First-principles data

- amorphous SiO2 with 4.1 Si-CH3 groups/nm², O atom (in a molecule with no bond to the surface; bonded to C and Hf) of intact adsorbed Hf(MeCp)2Me(OMe), adsorption density 0.69 nm⁻²: r2SCAN ΔSCF on r2SCAN+rVV10 geometries (remark: its lab check passed, but had no case like this; one small patch, and a learned potential made the glass) final-state (screening) part of the O 1s shift (relative to the substrate's own line) -0.72 eV
- ZnO(0001) (wurtzite, hydroxylated, 5.6 bridging OH/nm²), surface O atom (bonded to H and Zn, and to Si of the adsorbate; donating an H bond to O; 0.6 Å above the adsorbate-free surface's top heavy atom) beside intact adsorbed SiH2I2, adsorption density 0.92 nm⁻²: r2SCAN ΔSCF on r2SCAN+rVV10 geometries (remark: its lab check passed, but had no case like this; the slab has an unscreened polarization field; at best metastable, as a reacted form is lower; a bond of the surface opens) final-state (screening) part of the O 1s shift (relative to the substrate's own line) 1.05 eV
- Hf0.5Zr0.5O2 on Si(001) with an interfacial SiO2 layer, O atom (bonded to 2 Hf at 1.97 to 2.31 Å and 1 Zr at 2.16 Å; 3.5 Å from the defect's centre; 2.3 Å into the amorphous Hf0.5Zr0.5O2 from the SiO2/Hf0.5Zr0.5O2 interface nearest the channel's lower face) at interstitial H (charge -1; 4.4 Å into the amorphous Hf0.5Zr0.5O2 from the SiO2/Hf0.5Zr0.5O2 interface nearest the channel's lower face) in a stack: PBEsol ΔSCF on HSE06 geometries (remark: atoms' shifts narrowly missed their lab check; one small model of the interface; includes a wider rearrangement of the stack; without the defect, a final state kept from drawing electrons into an empty level) final-state (screening) part of the O 1s shift (relative to the same atom without the defect) 0.01 eV
- Al2O3-covered Si(001), O atom (bonded to 2 Si at 1.74 to 1.75 Å and 1 Al at 2.05 Å; 3.2 Å from the defect's centre; 0.1 Å into the amorphous Al2O3 from the interface) at an O vacancy (charge +2; 2.8 Å into the amorphous Al2O3 from the interface) in a stack: PBEsol ΔSCF on HSE06 geometries (remark: atoms' shifts narrowly missed their lab check; one small model of the interface; includes a wider rearrangement of the stack) final-state (screening) part of the O 1s shift (relative to the mean line inside the amorphous Al2O3 without the defect) -0.95 eV
- m-HfO2(001) on a-SiO2, O atom (bonded to 2 Si at 1.62 to 1.63 Å with an angle of 146°; 4.3 Å from the defect's centre; 3.6 Å into the amorphous SiO2 from the interface) at an O vacancy (charge +2; 6.2 Å into the amorphous SiO2 from the interface) in a stack: PBEsol ΔSCF on HSE06 geometries (remark: atoms' shifts narrowly missed their lab check; one small model of the interface; includes a wider rearrangement of the stack; atoms move off their sites; includes this model's interface dipole) final-state (screening) part of the O 1s shift (relative to the mean line inside the monoclinic HfO2 without the defect) 1.48 eV
- amorphous Al2O3 on amorphous InGaZnO4, O atom (bonded to 3 Al at 1.80 to 1.98 Å; 4.7 Å from the defect's centre; 1.2 Å into the amorphous Al2O3 from the interface) at an O vacancy (charge +2; 2.0 Å into the amorphous Al2O3 from the interface) in a stack: PBEsol ΔSCF on HSE06 geometries (remark: atoms' shifts narrowly missed their lab check; one small model of the interface; includes a wider rearrangement of the stack) final-state (screening) part of the O 1s shift (relative to the mean line inside the amorphous Al2O3 without the defect) -0.19 eV